First-principles data

formula  symmetry  system  functional  remark  result
hydroxylated wurtzite ZnO(0001), with 5.6 bridging OH per nm²  -  surface Zn atom (bonded to 4 O; 1.3 Å below the adsorbate-free surface's top heavy atom; Zn-O 1.95 to 2.03 Å) beside the adsorbed product of the step OH* + AcOH → OAc* + H2O, coverage 0.92 per nm²  r2SCAN on r2SCAN+rVV10 geometries  the slab has an unscreened polarization field; the product may have lower forms  Bader charge on Zn in the ground state 1.28 e; QTAIM charge of Zn in the presence of the core hole, including the hole's charge 1.86 e
gas-phase dissociative electron attachment e⁻ + Hf(vinyl)(NMe2)3 → Hf(NMe2)3 + C2H3⁻  -  -  r2SCAN-D4//ωB97X-D3(BJ)  not checked against measurements  thermodynamic threshold energy at 0 K 3.17 eV
zinc-blende cadmium(II) telluride  -  Mo interstitial (Mo_i)  r2SCAN+rVV10 with HSE06 band edges  a lower state may be missing; spin-orbit coupling matters here, and is left out; less sure for a partly filled d or f shell  (+2/+1) CTL above the VBM 0.64 eV; (+2/+1) CTL below the CBM 0.93 eV
alpha-Al2O3  R-3c  La on Al's site next to a vacancy of O, net spin 1 μB at charge +1 and 0 μB at charge 0  HSE06  -  mass-weighted atomic displacement between the relaxed +1 and 0 charge states 2.01 amu^½ Å; maximum atomic displacement between charge states +1 and 0 0.18 angstrom
breakdown of surface-bound SiHN(CH3)2 to adsorbed N(CH3)2 and SiH fragments on (010)-oriented ScSi (Sc/Si surface termination, unit cell edges c < a < b)  -  -  RPBE//rev-vdW-DF2  not checked against measurements  energy change of the surface reaction, each species adsorbed on its own -0.59 eV
monoclinic HfO2  P21/c  S on O's site next to Zr on Hf's site, charge -1, spin 1/2, on the O site with 3 Hf at a mean 2.08 Å, about C1 symmetry, nucleus: O with 3 Hf at 2.13 to 2.25 Å and 1 Zr at 2.18 Å, 2.18 Å from the atom with the most spin  PBEsol on HSE06 geometries  -  ¹⁷O hyperfine coupling (A_xx + A_yy + A_zz)/3 2.12 MHz; axial component of the ¹⁷O hyperfine tensor, (A∥ − A_iso)/2 -5.54 MHz; ¹⁷O NQCC -0.43 MHz; N↑ − N↓ in the atom's Voronoi cell 0.066 electrons
In-vacancy defect near the Al2O3–In0.5Ga0.5As(001) (cation-terminated) interface  -  9.3 Å into the In0.5Ga0.5As from interface 2, the lower cation-terminated (001) face of In0.5Ga0.5As against Al2O3, at a site bonded to 4 As  HSE06  one site in one model; one charge is only metastable; the defect moves or rebonds away from this site; this method missed its lab check; includes rebonding  Franck–Condon (vertical) charge transition level, +2 → +1, above the In0.5Ga0.5As valence band edge 0.65 eV; E_relax after vertical transition (+2 → +1) 0.84 eV; ΔQ between the relaxed geometries of charge states +2 and +1 33.4 amu^½ Å
clean bixbyite In2O3(111) surface  -  surface In atom (bonded to 4 O, and to Cl of the adsorbate; 0.9 Å below the adsorbate-free surface's top heavy atom) beside reacted TaCl5 (split into Cl4Ta (on In and O) and Cl (on In)), coverage 0.56 per nm²  r2SCAN ΔSCF on r2SCAN+rVV10 geometries  its lab check passed, but had no case like this; other products may be lower  E_B(In 3d5/2) − E_B(substrate In 3d5/2) 0.45 eV; initial-state component of the In 3d5/2 binding energy shift with respect to the substrate line 0.41 eV; In 3d5/2 final-state shift vs. the substrate line 0.04 eV
trigonally bonded (sp²) a-BN  -  reaction B-N + HCl → B-Cl + H-N of one molecule with one B-N bond, at one 1.45 Å bond picked for a low transition state, with the attacked B bonded to 3 N, and the leaving N to 3 B at angles of 112° and 115° to the bond  PBE0-D3(BJ) on r2SCAN+rVV10 geometries  the same calculation in r2SCAN+rVV10 missed its lab check on reaction energies; the glass is a bond-switching model; the molecule falls apart with next to no barrier; the attacked bond doesn't fully break  energy of the product minus that of the free molecule plus the empty glass -1.01 eV
gaseous ZnMe(NCO)  -  name: (isocyanato)(methyl)zinc  G0W0@ωB97X-D3(BJ)//ωB97X-D3(BJ)  -  binding energy of occupied level 1 counted down from the HOMO, degenerate levels counted once 10.6 eV
gas-phase abstraction reaction of MoOCl3 with SiCl3 to give MoOCl2 and SiCl4  -  -  ωB97X-D3(BJ)  -  internuclear separation of the reacting Mo–Cl bond in the first reactant 2.24 angstrom; first-reactant Mayer bond order for the Mo–Cl bond that undergoes reaction 1.09; Hirshfeld charge q_Mo in reactant 1 0.76 e
transition state of the gas-phase protolysis Ir(CH2CHCHCH2)Cp + N2H4 → Ir(CH2CHCHCH2)(NH2NH) + CpH  -  singlet path  ωB97X-D3(BJ)  -  H-C distance (forming bond) 1.40 angstrom; Mayer bond index for the forming H-C bond 0.54
clean Mo(110) surface  -  band of the rock of CH3 bonded to O (2 modes per cell) at the reacting site before the step OMe* → O* + CH3* (earlier: OMe is adsorbed alone), 1.1 nm² cell  PBEsol  not checked against measurements  integrated IR absorption intensity per cell, polarised along the surface normal 0.1 km/mol
vitreous WO3  -  reaction W-O + H2S → W-SH + H-O of one molecule with one W-O bond, at one 1.93 Å bond picked as typical, with the attacked W bonded to 6 O, and the leaving O to 2 W at an angle of 109° to the bond, with the molecule beside it, before it reacts  r2SCAN+rVV10  a learned potential made the glass; its cells are open ones, with large voids  net charge on the attacked W by Bader partitioning 3.07 e; QTAIM charge of the leaving O atom -1.04 e; Bader charge of the sulfur from the molecule 0.06 e; Bader charge of the transferred hydrogen 0.00 e
SiH3Br(ads) → SiH3(ads) + Br(ads) on clean Si-terminated ZrSi2(021), axes c < a < b  -  -  harmonic transition-state theory on r2SCAN+rVV10//rev-vdW-DF2  the same calculation in rev-vdW-DF2 missed its lab check on barriers  200 °C forward rate constant, log10(k/s⁻¹) 10.5; 300 °C forward rate constant, log10(k/s⁻¹) 10.8; 400 °C forward rate constant, log10(k/s⁻¹) 11.0; log10 of the site-normalized backward rate constant in s⁻¹ at unit coverages, 300 °C -5.0; log10 of the reactive sticking coefficient at 300 °C -1.0
defect complex of an oxygen vacancy and an added sulfur atom near the a-SiO2/a-InGaZnO4 heterointerface (model 2)  -  0.4 Å into the amorphous SiO2 from interface 1  TASK  one site in one model; shallow levels aren't counted; the defect moves or rebonds away from this site; includes a wider rearrangement of the stack  stable defect charge at E_F − E_V = 0, with E_V that of a-InGaZnO4 2 e
an intermediate of the gas-phase ligand exchange Sc(Me-amd)Cp2 + BH3 → ScHCp2 + BH2N(C(CH3)(NCH3))(CH3)  -  singlet, with both the old and the new bonds; Me-amd: N,N'-dimethylacetamidinate  PBE0-D3(BJ)//ωB97X-D3(BJ)  not checked against measurements  ΔH(298 K) relative to separated reactants -168.6 kJ mol⁻¹
bare Ir(111) surface  -  ordered monolayer of the phosphonic acid C18H39O3P (R-PO(OH)2 → RPO3* + H2, R = octadecyl), 4.49 molecules per nm², 2 per cell  rev-vdW-DF2  this kind of calculation missed its lab check; such tilts were far too large  average tail tilt angle from the surface normal 40.5 °
monoclinic gallium sesquioxide  -  C–H defect pair (C_O–H_i), on the O site with 3 Ga neighbours at a mean 1.91 Å, net spin 0 μB at charge +1 and 1 μB at charge 0, in a metastable form at charge +1  r²SCAN  a lower electronic state was found; one charge is never the lowest (negative U); from an extrapolated curve; such values missed their lab check  relaxation energy in charge state 0, from the equilibrium geometry of charge state +1 3.53 eV
NbAl3 (niobium trialuminide)  I4/mmm  D022 structure, in tension along [100], other stresses relaxed  r²SCAN  -  bond distance r_Nb–Al (bond with the largest elongation, ε_tensile = 12.5%) 3.053 angstrom
IrSi (iridium monosilicide)  Pnma  He diffusing interstitially, on the way He takes a site of Si and pushes that atom out  r²SCAN  not checked against measurements; the barrier within one plane is at rougher settings; one hop wasn't confirmed by a DFT saddle, so a barrier may be higher  energy barrier to diffusion parallel to the (001) plane uncorrected for zero-point vibrations 1.38 eV; ZPE-corrected diffusion barrier in the (001) plane 1.34 eV
amorphous InGaZnO_x (In/Ga/Zn molar ratio 1/1/2)  -  Zn atom (bonded to 4 O; 2.02 Å from the defect) at an O vacancy (charge +2; the missing O was bonded to 1 In and 2 Zn; nearest metals Zn at 2.0 Å, Zn at 2.4 Å, In at 2.7 Å, Ga at 3.1 Å and Ga at 3.5 Å)  r²SCAN  not checked against measurements; a learned potential made the glass; without the cell's charged background, about 0.2 eV higher per unit of positive charge; with the core hole its sign may differ  Zn 1s XPS binding energy shift (initial-state approximation) referenced to the mean of all Zn sites in the defect-free film 0.45 eV; initial-state Zn 1s core-level binding energy shift relative to the same atom in the defect-free structure 0.39 eV
Si vacancy near the interface of nitrided SiO2 on Si(110)  -  8.4 Å into the Si from interface 1, at a site bonded to 4 Si  HSE06  one site in one model; this method missed its lab check; includes rebonding  optical (vertical) transition level ε_opt(-1→-2) above the valence band edge of Si 1.27 eV; E_relax after vertical transition (-1 → -2) 0.44 eV; optical (vertical) transition level ε_opt(-2→-1) above the valence band edge of Si 0.72 eV; E_relax after vertical transition (-2 → -1) 0.11 eV; ΔQ between the relaxed geometries of charge states -1 and -2 6.7 amu^½ Å
reaction Nb(NH2)5(g) + e⁻ → Nb(NH2)4⁺(g) + NH2⁻(g) + e⁻  -  -  CCSD(T)//ωB97X-D3(BJ)  not checked against measurements  thermodynamic threshold energy at 0 K 7.78 eV
reaction Ti(N(CH3)2)2Cl2* → Ti(N(CH3)2)2Cl* + Cl* on Si-terminated C49-TiSi2(021) (axes a < c < b)  -  -  harmonic transition-state theory on r2SCAN+rVV10//rev-vdW-DF2  the same calculation in rev-vdW-DF2 missed its lab check on barriers; no saddle, as the path falls straight to the products  200 °C forward rate constant, log10(k/s⁻¹) 11.9; 300 °C forward rate constant, log10(k/s⁻¹) 11.9; 400 °C forward rate constant, log10(k/s⁻¹) 12.0; log10 of the site-normalized backward rate constant in s⁻¹ at unit coverages, 300 °C 8.0; log10 of the reactive sticking coefficient at 300 °C 0.0
t-phase Hf0.25Zr0.75O2 (space group P42/nmc) with 3.12 cation% Ti  -  stress-free, one quasi-random Zr24Hf7TiO64 cell  r²SCAN  the same calculation in r2SCAN+rVV10 missed its lab check  average low-frequency dielectric constant at constant strain 62.5; ε_min^S (static, smallest principal value) 18.1; middle principal static relative permittivity at fixed strain 84.0; largest principal low-frequency dielectric constant, clamped (fixed strain) 85.4
zinc-blende SiGe  F-43m  interstitial Mn, an ordered alloy, charge +1, spin 2, about C3v symmetry, nucleus: Si with 4 Ge at 2.39 to 2.40 Å, 4.61 Å from the atom with the most spin, mean of 6 alike  HSE06  -  N↑ − N↓ in the atom's Voronoi cell 0.003 electrons; N_s↑ − N_s↓ in the atom's PAW sphere 0.001 electrons; site-projected net spin of p character (PAW sphere) 0.003 electrons
aqueous equilibrium [Pd(SO4)(H2O)3] + SO4²⁻ ⇌ [Pd(SO4)2(H2O)2]²⁻ + H2O  -  ligand, in any protonation state: sulfate  DLPNO-CCSD(T)/CBS//B3LYP-D4 plus ωB97M-V/SMD solvation with no outer waters  the same calculation in ωB97M-V/SMD missed its lab check; the method's mean absolute error on like measurements is 9.5 log units  log10 of the association constant at 25 °C 10.0
amorphous-phase InGaZnO4  -  In atom (neighbours O at 2.04, 2.07, 2.12, 2.14 and 2.20 Å; nearest metal Ga at 3.15 Å; 3.76 Å from the defect) at an O vacancy holding one H (charge 0; as H on metal; the missing O was bonded to 1 In, 2 Ga and 1 Zn; nearest metals Ga at 1.8 Å, Zn at 2.1 Å, In at 2.3 Å, Ga at 2.4 Å and In at 3.3 Å)  HSE06 on r2SCAN geometries  not checked against measurements; a learned potential made the glass; it may ionize in a larger cell; this method's Ga and In couplings were 30 to 70% too small in two measured radicals; the isotropic part lacks core polarization; this form is never the stable one in HSE06  ¹¹⁵In isotropic hyperfine coupling constant 109 MHz; ¹¹⁵In A-tensor principal value (smallest by absolute value) 106 MHz; principal value of A(¹¹⁵In) with the second-largest magnitude 107 MHz; A_max(¹¹⁵In) (hyperfine principal value of largest magnitude) 115 MHz
reaction Mo(N(CH3)2)4* → Mo(CH3NCH2)(N(CH3)2)3* + H* on Si-terminated tetragonal MoSi2(112) precovered with 6.1 Cl per nm²  -  1.65 nm² cell  harmonic transition-state theory on r2SCAN+rVV10//rev-vdW-DF2  the same calculation in rev-vdW-DF2 missed its lab check on clean surfaces' barriers; the surface itself rearranges; includes a transfer of charge that depends on the cell, and is probably overstated; the layer rearranges into a higher form than its reference, and a lower one may exist; the search may have missed a lower arrangement of the layer; may include a further rebuilding of the surface; may be too fast, as any rise to the separated fragments isn't counted  200 °C forward rate constant, log10(k/s⁻¹) -4.3; 300 °C forward rate constant, log10(k/s⁻¹) -2.2; 400 °C forward rate constant, log10(k/s⁻¹) -0.8
amorphous InGaZnO_x (In/Ga/Zn molar ratio 1/1/4)  -  O atom (bonded to 4 Zn; 3.00 Å from the defect) at an O vacancy with one H 3.4 Å away (charge -1; as H on metal; the missing O was bonded to 1 Ga and 2 Zn; the metals nearest to the vacant site are Zn at 1.6 Å, Zn at 1.7 Å, Zn at 2.1 Å, Zn at 2.2 Å and Zn at 3.3 Å)  r²SCAN  such values missed their lab check; a learned potential made the glass; it may ionize in a larger cell; metals trap two of the electrons, and in HSE06 such forms are almost never as stable as charge +1; includes a lasting rearrangement of the glass  oxygen-17 quadrupolar coupling C_Q -1.84 MHz; η_Q 0.47
In2O3 (Ia-3) with Ti on 1.56% of the In sites (4.8×10²⁰ cm⁻³)  -  periodic array of neutral dopants, site beside 6 O, at the undoped r2SCAN lattice, site symmetry 2, no spin-orbit coupling  r²SCAN  the same calculation in HSE06 missed its lab check; another form is close in energy, and other methods may prefer it  calculated Δ(E_C − E_V) on doping for the host-like band edges 0.035 eV